## Pm-3m MgAg(110) on F-43m GaAs(110)
r2SCAN+rVV10 results
remark: this method failed a lab check: work of separation
work of separation: 1.29 J m-2

## film of ZnTe(110) on ScPdSb(110)
r2SCAN+rVV10 results
work of separation: 1.53 J m-2
shortest interfacial contact distance: 2.60 Å
dipole potential step across the interface: -0.0225 eV

## Fm-3m Al(111) on P-3m1 Ge2As2Te5(0001)
r2SCAN+rVV10 results
remark: this method failed a lab check: work of separation
work of separation: 0.634 J m-2

## film of HfB2(10-11) on WSe2(0001)
r2SCAN+rVV10 results
remark: this method failed a lab check: work of separation
work of separation: 0.792 J m-2